Calculated properties

A (11-20)-oriented surface of VW3CN3 (space group P3m1, No. 156) (4.3 Å thin film) was studied in PBEsol+DMFT, where its long-time d-shell moment in the paramagnet (maximum over sites) equals 0.487 μ_B, its maximum equal-time d-shell moment equals 1.843 μ_B and its effective mass enhancement equals 1.148.
A (1 1 0)-oriented surface of InGa2Al2N5 (space group I4mm, No. 107) (6.4 Å thin film) was studied in HSE12, where its conduction band minimum below the vacuum level equals 3.33 eV.
Within r²SCAN+SOC, SrMg2AuGa (space group I4mm, No. 107) is found to have an atomic volume of 23.8 Å³ per atom.
Within DFT-HSE06, a neutral O interstitial in Sr2ScRuO6 (space group C2/m) (30-atom cell) (remark: not the ground state) is found to have a computed largest energy gap near the Fermi level of 1.946 eV, a computed gap between the highest occupied and lowest unoccupied levels of 1.946 eV, a total spin moment per cell of 9 μ_B and a largest local spin magnetic moment μ_spin of 1.816 μ_B.
The (001) surface of CuPtBiS3 (space group P212121) (18.7 Å film) was studied in vdW-DF2, where its conduction band minimum below the vacuum level equals 4.50 eV.
Pd3Ni7 (space group C2/m, No. 12) was studied in DFT-HSE06 (remark: doubtful: it includes the strain energy of another functional's geometry), where its E_f equals -0.15 eV atom⁻¹.
Hg7SeTe6 (space group Cm, No. 8) was studied in DFT-r2SCAN, where its computed gap between the highest occupied and lowest unoccupied levels equals 0.000 eV.
Within DFT-r2SCAN, a (0 0 1)-oriented surface of CaZnO2 (space group Pnma, No. 62) (16.0 Å thin film) is found to have a conduction band minimum below the vacuum level of 4.23 eV.
Within DFT-HSE06, a neutral Ti antisite on the Ni site (Ti_Ni) in Ti3MoNi2 (space group P4/mmm, No. 123) (24 atoms per supercell) is found to have an average DOS within approximately ±0.4 eV of the Fermi level of 0.763 states/eV per atom.
Within SOGGA, Sb-site Bi (Bi_Sb) in TiMn2Sb (space group Fm-3m, No. 225) (substituted fraction x = 1/8) is found to have an average DOS within approximately ±0.4 eV of the Fermi level of 0.812 states/eV per atom, a spin polarisation of the electronic states near the Fermi level of -50.05 %, a total spin moment per cell of 7.503 μ_B and a largest local spin magnetic moment μ_spin of 0.630 μ_B.
Within SOGGA, Mg2NdSi2 (space group P4/mmm, No. 123) is found to have a computed bandgap energy of 0.00 eV.
Within PBEsol+SOC, a (1 1 0)-oriented surface of MnRuCoSn (space group F-43m, No. 216) (4.3 Å thin film) is found to have a work function Φ of 4.53 eV.
Within vdW-DF2, a (1 1 0)-oriented surface of YHfIr2 (space group P4/mmm, No. 123) (6.8 Å thin film) is found to have an average DOS within approximately ±0.2 eV of the Fermi level of 0.612 states/eV per atom.
W2BC2 (space group Imm2, No. 44) was studied in PET-MAD-S 1.6 (machine-learned potential), where its E_f equals 0.39 eV atom⁻¹.
S-site N (N_S) (site 6 of 10) in ZrTi2Sn2S10 (space group P3m1, No. 156) (substituted fraction x = 1/30) was studied in r²SCAN+D3(BJ) (remark: doubtful), where its substitution energy E_sub equals 2.83 eV.
Y3Sc2SiTe5 (space group C2/m, No. 12) was studied in r²SCAN+SOC (remark: doubtful: it includes the strain energy of another functional's geometry), where its alloy formation enthalpy from the C2/m parent compounds Sc5SiTe5 and Y5SiTe5 equals 11.90 meV per atom.
RuSeTe (space group P213, No. 198) was studied in DFT-r2SCAN, where its E_f equals -0.45 eV atom⁻¹.
A (1 1 0)-oriented surface of IrCo2Ni2Al5 (space group P4mm, No. 99) (4.1 Å thin film) was studied in r²SCAN+rVV10, where its total magnetic moment per atom equals 0.33 μB per atom.
Within r²SCAN+D3(BJ)-ATM+SOC, a neutral S vacancy (V_S) (site 1 of 4) in Cd5ZnS4Te2 (space group P3m1, No. 156) (36-atom cell, chemical potentials of the pure elements) is found to have a formation enthalpy of 3.32 eV.
Within AM05, a neutral Ge antisite on the Ir site (Ge_Ir) (6-fold site) in Ti4Ir7Ge6 (space group Im-3m, No. 229) (34 atoms per supercell) is found to have an average DOS within approximately ±0.4 eV of the Fermi level of 0.796 states/eV per atom.
A neutral Ga interstitial in Ga4AlP4As (space group I-4m2) (50-atom cell, from the pure elements) was studied in DFT (LDA) (remark: doubtful: it includes the strain energy of another functional's geometry), where its formation enthalpy equals 2.95 eV.
A (1 0 0)-oriented surface of InGaAs2 (space group P-4m2, No. 115) (18.7 Å thin film) was studied in HISS, where its E_vac − E_VBM equals 5.42 eV.
Within LAK, NbAl8 (space group R3m, No. 160) (two solute atoms far from each other) (remark: doubtful: it includes the strain energy of another functional's geometry) is found to have a pair interaction energy (negative = attractive) of 0.302 eV.
Within BEEF-vdW, CaFe2Ni3 (space group P6/mmm) is found to have an average DOS within approximately ±0.4 eV of the Fermi level of 0.813 states/eV per atom, a spin polarisation of the electronic states near the Fermi level of -63.96 % and a largest local spin magnetic moment μ_spin of 2.746 μ_B.
The (110) surface of BaSrTe2 (space group P4/mmm) (13.6 Å film) was studied in DFT-HSE06, where its E_vac − E_VBM equals 4.82 eV.
Within HISS, B2 TmAu is found to have an average DOS within approximately ±0.2 eV of the Fermi level of 2.879 states/eV per atom, a spin polarisation of the electronic states near the Fermi level of -83.99 % and a largest local spin magnetic moment μ_spin of 1.552 μ_B.
Within GAM, In2Ga4P3Sb3 (space group P3m1, No. 156) is found to have an E_f of -0.09 eV atom⁻¹.
A (1 0 0)-oriented surface of ZrCoGe (space group P4/nmm, No. 129) (13.3 Å thin film) was studied in DFT (LDA), where its average DOS within approximately ±0.2 eV of the Fermi level equals 0.768 states/eV per atom.
Within PET-OMat-S (machine-learned potential), NbRhCoGa (space group F-43m, No. 216) is found to have an incompressibility of 186 GPa.
Within r²SCAN+rVV10, a (11-20)-oriented surface of Hf4SbAs2P (space group P-6m2, No. 187) (3.8 Å thin film) is found to have a computed bandgap energy of 0.00 eV.
Ca-site Hf (Hf_Ca) (9-fold site) in Ca3Ni2Ga3 (space group P21/m, No. 11) (substituted fraction x = 1/12) was studied in DFT-PBEsol, where its average DOS within approximately ±0.4 eV of the Fermi level equals 0.654 states/eV per atom.
Within mBEEF, a (10-10)-oriented surface of NbPdSi (space group P-62m, No. 189) (14.8 Å thin film) (remark: doubtful: it includes the strain energy of another functional's geometry) is found to have a surface energy per unit area of 1.98 J/m².